Computed values

Compound	Symmetry	Functional	Result
magnesium manganese fluoride (MgMnF6)	P312	MACE-MPA-0 (machine-learned potential)	shear modulus (Hill average) 36.49 GPa; Young's modulus (Hill average) 89.07 GPa; elastic constant C11 87.13 GPa; elastic constant C12 30.09 GPa; elastic constant C13 32.72 GPa; elastic constant C33 117.6 GPa
phenanthrene (C14H10)	-	r²SCAN+D3(BJ)	longest distance from H to its first shell of neighbours 1.085 Å